According to r²SCAN, the (110) surface of NaMoSbO5 (space group P21/c) (ending in O over O, O, Mo and MoSbO, from the bulk band edges) has an electron affinity (EA) of 4.32 eV.

According to HSE06, a MgNaAs(101) slab (space group P4/nmm) (outermost layer Na, subsurface Mg, from the bulk band edges) has an electron affinity (EA) of 1.95 eV.

At the HSE06 level, the (010) face of KLiYF5 (KLYF) (space group P21/c) (outermost layer Li, subsurface F, F, K, F, F and F, from the bulk band edges) shows an electron affinity (EA) of -0.63 eV.

According to HSE06, the (001) face of ziesite (copper pyrovanadate) (outermost layer Cu, subsurface O, from the bulk band edges) has an electron affinity (EA) of 4.50 eV.

At the HSE06 level, a Pb2As3O6Br(102) slab (space group P21/m) (outermost layer Pb, subsurface O, from the bulk band edges) shows an electron affinity (EA) of 1.72 eV.

At the HSE06 level, the (100) face of laurite (ruthenium disulfide) (outermost layer S, subsurface Ru, from the bulk band edges) shows an electron affinity (EA) of 4.20 eV.

According to HSE06, the (110) surface of Pb3P2S8 (space group P213) (ending in half a plane of Pb2S4 over S, from the bulk band edges) has an electron affinity (EA) of 3.39 eV.

At the HSE06 level, a CdCu2SiSe3S(001) slab (space group Cm) (outermost layer half a plane of Cu, subsurface Se, from the bulk band edges) shows an electron affinity (EA) of 3.82 eV.

According to r²SCAN+U, a V4SrO9(001) slab (space group P4/n) (outermost layer Sr, subsurface 4 O and 4 V, from the bulk band edges) has an electron affinity (EA) of 1.30 eV.

According to HSE06, a Fe2SrOS2(021) slab (space group Pmmn) (outermost layer S, subsurface FeO, S and Fe, from the bulk band edges) has an electron affinity (EA) of 2.94 eV.

At the HSE06 level, the (103) surface of Ag3InGa2Se6 (space group I-4) (ending in 2 Se over Se and 3 Ga, from the bulk band edges) shows an electron affinity (EA) of 4.80 eV.

At the HSE06 level, a CuAg2AsS4(110) slab (space group I-4) (outermost layer half a plane of AgCu, subsurface S, from the bulk band edges) shows an electron affinity (EA) of 4.67 eV.

According to r²SCAN, a GaCu2DySr2O7(310) slab (space group Ima2) (outermost layer Cu, subsurface SrO2, from the bulk band edges) (remark: 4f levels left out) has an electron affinity (EA) of 3.97 eV.

At the HSE06 level, a NiCaP2O7(101) slab (space group P-1) (outermost layer O, subsurface Ni, from the bulk band edges) shows an electron affinity (EA) of 3.24 eV.

According to r²SCAN+rVV10, the (001) surface of Ba2Sb2O2Se3 (space group C2/m) (ending in half a plane of Se over Sb, Se and O, from the bulk band edges) has an electron affinity (EA) of 3.93 eV.

At the r²SCAN level, a X1-lanthanum oxyorthosilicate(10-1) slab (outermost layer O, subsurface 2 O and La, from the bulk band edges) shows an electron affinity (EA) of 1.30 eV.